Calculated properties

At the DFT-r2SCAN level, tetragonal strontium titanium oxide (I4/mcm, No. 140) shows a mean electronic permittivity of 5.65. Measurements on SrTiO3 (perovskite, Pm-3m) find an electronic permittivity of 5.2.
According to r2SCAN+rVV10 and r2SCAN, GeAs<sub>4</sub>Te<sub>7</sub> (P-3m1, No. 164) has a mean electronic permittivity of 59.76.
At the DFT-r2SCAN level, GaTiTaO<sub>6</sub> (P4<sub>2</sub>nm, No. 102) shows a mean electronic permittivity of 5.48.
At the DFT-r2SCAN level, half-Heusler ThNiSn shows a mean electronic permittivity of 25.58.
According to DFT-r2SCAN, stannite-type AZTS has a mean electronic permittivity of 6.90.
At the DFT-r2SCAN level, CaV2O6 (C2/m) shows a mean electronic permittivity of 3.74.
According to DFT-r2SCAN, double half-Heusler Ti<sub>2</sub>Ni<sub>2</sub>InSb has a mean electronic permittivity of 22.96.
At the DFT-r2SCAN level, SrZrO<sub>3</sub> (strontium zirconium oxide) (Cmcm, No. 63) shows a mean electronic permittivity of 4.24.
At the DFT-r2SCAN level, BiGaO<sub>3</sub> (P4mm, No. 99) shows a mean electronic permittivity of 5.33.
At the r2SCAN+rVV10 and r2SCAN level, MgHg2Se3 (Imm2) shows a mean electronic permittivity of 8.19.
According to DFT-r2SCAN, TiSb(PO<sub>4</sub>)<sub>3</sub> (R3c, No. 161) has a mean electronic permittivity of 3.09.
According to DFT-r2SCAN, β-silver orthovanadate has a mean electronic permittivity of 5.00.
At the r2SCAN+rVV10 and r2SCAN level, Sb<sub>2</sub>TeSe<sub>2</sub> (R3m, No. 160) shows a mean electronic permittivity of 25.88.
According to r2SCAN+rVV10 and r2SCAN, Sb<sub>2</sub>SeS<sub>2</sub> (Pnma, No. 62) has a mean electronic permittivity of 19.20.
At the DFT-r2SCAN level, hexagonal WO3 (P6/mmm) shows a mean electronic permittivity of 6.72. In experiments on WO3 (P21/c), the electronic permittivity is 5 (300 K).
At the DFT-r2SCAN level, ordered Cd<sub>0.8</sub>Zn<sub>0.2</sub>O (I4, No. 79) shows a mean electronic permittivity of 5.69.
At the DFT-r2SCAN level, InSbS3 (Pnma) shows a mean electronic permittivity of 8.40, a mean static permittivity of 26.3, a mean polar phonon of 26 meV and a mean phonon of 23 meV.
According to r2SCAN+rVV10 and r2SCAN, Cu<sub>2</sub>HgI<sub>4</sub> (cuprous mercuric iodide) (P-42m, No. 111) has a mean electronic permittivity of 6.58.
According to DFT-r2SCAN, RbLi2(BH4)3 (P6222, No. 180) has a mean electronic permittivity of 2.40.
According to DFT-r2SCAN, Sr<sub>3</sub>MgSb<sub>2</sub>O<sub>9</sub> (P-3m1, No. 164) has a mean electronic permittivity of 3.71.
At the DFT-r2SCAN level, CaYGa<sub>3</sub>O<sub>7</sub> (Cmm2, No. 35) shows a mean electronic permittivity of 3.41.
According to DFT-r2SCAN, ordered MgSiAs<sub>1.5</sub>P<sub>0.5</sub> (C2, No. 5) has a mean electronic permittivity of 8.50, a mean static permittivity of 10.7, a mean polar phonon of 47 meV and a mean phonon of 30 meV.
At the DFT-r2SCAN level, alpha-phosphorus(V) nitride (C2/c, No. 15) shows a mean electronic permittivity of 3.80, a mean static permittivity of 7.8, a mean polar phonon of 103 meV and a mean phonon of 80 meV. Measurements on P3N5 (amorphous) find a static permittivity of 4.4 (film, 298 K, plasma-deposited, independent of frequency).
According to DFT-r2SCAN, Pr<sub>2</sub>(C<sub>2</sub>O<sub>4</sub>)(HPO<sub>3</sub>)<sub>2</sub>·4H<sub>2</sub>O (P-1, No. 2) (remark: The zero-point shift is larger than 1.5 eV, far beyond any that we have tested, so it's doubtful; By 300 K the gap moves by over half of itself, which is too much for a theory of second order) has a mean electronic permittivity of 2.60, a mean static permittivity of 6.0, a mean polar phonon of 51 meV and a mean phonon of 107 meV.